{"compound": "As2SeSBr2", "space_group": "Pm", "method": "rVV10", "lowest ω_opt(Γ) (< 0 if imaginary) [1/cm]": 16.55}
{"compound": "MgCdSe2", "space_group": "P4/mmm", "method": "BEEF-vdW", "average volume per atom [Å³/atom]": 23}
{"compound": "tetragonal Nb9Ta", "space_group": "#123", "system": "-1% isotropic strain within the (001) plane", "method": "rMS-RPBEl", "remark": "doubtful: the k-mesh, or the interpolation on it, may be too coarse", "average DOS within approximately ±0.2 eV of the Fermi level [states/eV per atom]": 1.532}
{"compound": "Hf2MoCo6Al3", "space_group": "P4/mmm", "system": "+3.6% biaxial strain in the (001) plane", "method": "PBEsol", "unit cell dimension a [Å]": 3.092, "cell length c [Å]": 16.86, "crystal density [g cm⁻³]": 9.145, "average nearest-neighbor distance ⟨d_NN⟩ [Å]": 2.586, "minimum first-shell distance around Mo [Å]": 2.578, "distance from molybdenum to the furthest atom in its first coordination sphere [Å]": 3.092}
{"compound": "Cs2NiTeO6", "space_group": "P-3m1", "method": "PET-OMAD-S (machine-learned potential)", "remark": "without LO-TO splitting", "highest optical phonon frequency at Γ [1/cm]": 702}
{"compound": "orthorhombic Zn3Mg2O5", "space_group": "#44", "method": "MACE-MPA-0 (machine-learned potential)", "average volume per atom [Å³/atom]": 12}
{"compound": "rhombohedral Bi4Se3Te3", "space_group": "#160", "system": "at the lattice parameters of Bi4S3Te3", "method": "r2SCAN+D3(BJ)", "theoretical band-gap energy [eV]": 0.4}
{"compound": "tetragonal Ca2KCsSb2", "space_group": "#99", "method": "LDA+SOC", "lowest ω_opt(Γ) (< 0 if imaginary) [1/cm]": 48.21}
{"compound": "trigonal Ga2Mn2Se5", "space_group": "#164", "method": "BEEF-vdW", "remark": "not the ground state", "net spin moment [μ_B/atom]": 1.1}
{"compound": "Nb2WTiO8", "space_group": "Cmmm", "method": "PBEsol", "remark": "without LO-TO splitting", "highest optical phonon frequency at Γ [1/cm]": 688}
{"compound": "tetragonal Ga5P2AsSb2", "space_group": "#119", "system": "at the lattice parameters of In5P2AsSb2", "method": "r2SCAN", "C44 [GPa]": 30.01, "ν (Hill average)": 0.007, "longitudinal wave speed c_L in a polycrystal [km s⁻¹]": 3.798, "transverse wave speed c_T in a polycrystalline solid [km s⁻¹]": 2.676, "elastic Debye temperature θ_D [K]": 278.6}
{"compound": "In2AlP2As", "space_group": "P3m1", "system": "-0.8% biaxial strain in the (0001) plane", "method": "GFN1-xTB (tight binding)", "average volume per atom [Å³/atom]": 25}
{"compound": "tetragonal Cu6SbVTe8", "space_group": "#115", "method": "r2SCAN", "average volume per atom [Å³/atom]": 25}
{"compound": "orthorhombic SnHgAu2S2Te2", "space_group": "#42", "system": "at the lattice parameters of Ag2HgSnS2Te2", "method": "r2SCAN", "remark": "doubtful", "average nearest-neighbor distance ⟨d_NN⟩ [Å]": 2.578}
{"compound": "Y2Sc2Ge2N", "space_group": "I4/mmm", "method": "PBEsol", "average volume per atom [Å³/atom]": 19}
{"compound": "PbCoS2", "space_group": "P4/nmm", "method": "PBEsol", "E_f [eV per atom]": -0.4}
{"compound": "hexagonal GdH3", "space_group": "#194", "system": "-2% isotropic strain within the (0001) plane", "method": "PBEsol+SOC", "net spin moment [μ_B/atom]": 1.7}
{"compound": "NaCaLuH6", "space_group": "P-6", "method": "MN15", "theoretical band-gap energy [eV]": 6.0}
{"compound": "triclinic MoV2Se6", "space_group": "#1", "system": "Cm ordered phase", "method": "r2SCAN+D3(BJ)", "average volume per atom [Å³/atom]": 20}
{"compound": "rhombohedral HgPtF6", "space_group": "#148", "method": "PBEsol", "average volume per atom [Å³/atom]": 14}
{"compound": "hexagonal Al3InS4", "space_group": "#186", "method": "HSE06+D3(BJ)", "lowest photon energy hν with α ≥ 10 μm⁻¹ [eV]": 3.510, "reflectivity at 589 nm [%]": 18.95, "index of refraction n for 589 nm light": 2.542, "extinction coefficient at 589 nm": 0.000, "index of refraction n for 193 nm light": 2.628, "extinction coefficient at 193 nm": 1.741}
{"compound": "orthorhombic Co5IrMo2", "space_group": "#38", "system": "[010]–[100] shear strain: +1.5%", "method": "PBEsol+DMFT", "theoretical band-gap energy [eV]": 0.0}
{"compound": "monoclinic C2N2O6S2", "space_group": "#15", "system": "external pressure of 3 GPa", "method": "r2SCAN+D3(BJ)", "theoretical band-gap energy [eV]": 4.1}
{"compound": "rhombohedral IrY6O12", "space_group": "#148", "method": "r2SCAN", "net spin moment [μ_B/atom]": 0.2}